cubic cesium hexachlorocerate(IV) [Fm-3m], (111) slab, 12.2-Å-thick slab by r2SCAN+D4 -> surface energy 0.10 J/m2
monoclinic S<sub>2</sub>Se<sub>3</sub>Sn<sub>2</sub>TeTi [Cm] by r2SCAN+D3(BJ) -> formation energy -0.66 eV/atom
PdRh, (0001) surface slab, ~9 Å thick ({0001} of the parent hexagonal lattice), outermost Pd replaced by Li by PBEsol+DMFT -> calculated band gap 0.00 eV
cubic Nb<sub>15</sub>Rh [Pm-3m], substitutional tantalum on the niobium site (Ta<sub>Nb</sub>) (site 4 of 4), 1 in every 30 substituted by DFT-PBEsol -> density of states within about 0.4 eV of the Fermi level 1.118 states/eV per atom
monoclinic Ge<sub>3</sub>NbSiTi(100) surface [C2], 6.4-Å-thick slab by PET-OMat-S (machine-learned potential) -> surface energy 1.48 J/m2
hexagonal niobium diboride [P6<sub>3</sub>/mmc] by HISS -> density of states within about 0.4 eV of the Fermi level 0.083 states/eV per atom
Mn6Rh5Pd [Cmmm], (010) surface, 6.4 Å film by DFT-r2SCAN -> density of states within about 0.2 eV of the Fermi level 0.876 states/eV per atom, spin polarisation near the Fermi level 30.98 %, largest spin moment on one atom 4.232 μB
monoclinic In<sub>2</sub>O<sub>9</sub>Y<sub>4</sub> [Cm] by DFT-r2SCAN -> formation energy -3.16 eV/atom
trigonal Pd<sub>6</sub>S [P-31c] by DFT-r2SCAN -> lattice constant a 5.088 Å, lattice constant c 9.563 Å
tetragonal Sc<sub>4</sub>Y(110) surface [I4/mmm], 4.7-Å-thick slab by DFT-r2SCAN -> surface energy 1.09 J/m2
hexagonal As<sub>3</sub>Ca<sub>5</sub> [P6<sub>3</sub>/mcm], substitutional sodium on the calcium site (Na<sub>Ca</sub>) (14-fold site), 1 in every 20 substituted by GAM -> density of states within about 0.4 eV of the Fermi level 0.279 states/eV per atom
trigonal Sb<sub>2</sub>TeY<sub>3</sub>(11-20) surface [P-3m1], 8.6-Å-thick slab by DFT-HSE06 -> density of states within about 0.2 eV of the Fermi level 0.426 states/eV per atom
rock-salt ruthenium monohydride, substitutional titanium on the ruthenium site (Ti<sub>Ru</sub>), 1 in every 16 substituted by PBEsol+DMFT -> largest lasting moment of a d shell in the paramagnet 0.162 μB, largest instantaneous moment of a d shell 1.578 μB
trigonal Nb<sub>2</sub>Ru(10-10) surface [P-3m1], 3.9-Å-thick slab by AM05 -> density of states within about 0.2 eV of the Fermi level 1.383 states/eV per atom
cubic CaPPt(110) surface [P2<sub>1</sub>3], 8.7-Å-thick slab by DFT-r2SCAN -> surface energy 1.02 J/m2
monoclinic O<sub>5</sub>SbV [C2/c] by DFT-r2SCAN -> lattice constant a 7.100 Å, lattice constant b 8.627 Å, lattice constant c 7.206 Å
Ti3AlO [Cmcm], neutral vacancy on the Al sublattice (V_Al), 30-atom host supercell, chemical potentials taken from the elemental phases by DFT-r2SCAN -> formation energy 3.01 eV
monoclinic Al<sub>5</sub>In<sub>2</sub>P<sub>3</sub>Sb<sub>4</sub> [Cm], neutral vacancy on the antimony sublattice (V<sub>Sb</sub>) (site 2 of 4), 42-site supercell, all Δμ = 0 relative to the elemental phases by DFT-r2SCAN -> formation energy 3.71 eV
orthorhombic ordered CdS<sub>0.25</sub>Te<sub>0.75</sub> [Pmn2<sub>1</sub>], substitutional arsenic on the tellurium site (As<sub>Te</sub>) (site 2 of 2), dopant: As, 8.33% by DFT-HSE06 -> calculated widest gap near the Fermi level 1.437 eV, calculated gap between filled and empty levels 0.000 eV
Na3AuO2 [P42/mnm], (100) surface, 14.5 Å film by r2SCAN+D3(BJ)-ATM -> electron affinity 1.90 eV
rhombohedral Ge<sub>3</sub>S<sub>3</sub>Sc<sub>2</sub>Te<sub>3</sub> [R3m], substitutional lead on the scandium site (Pb<sub>Sc</sub>) (3-fold site), 1 in every 6 substituted by vdW-DF2 (remark: doubtful: it includes the strain energy of another functional's geometry) -> substitution energy 2.24 eV
orthorhombic hafnium germanate(010) surface [Cmmm], 6.6-Å-thick slab by MACE-MPA-0 (machine-learned potential) -> surface energy 0.81 J/m2
Ta2NbWC3 [R3m], (11-20) surface, 4.6 Å film by r2SCAN+SOC -> work function 4.00 eV
ZrReSe4 [C2/m], ultrathin sheet, layer number N = 1 by r2SCAN+rVV10 (remark: doubtful: the cells may differ in a second way, such as a distortion that only some of them made, so their differences needn't come from the stated change) -> density of states within about 0.2 eV of the Fermi level 0.455 states/eV per atom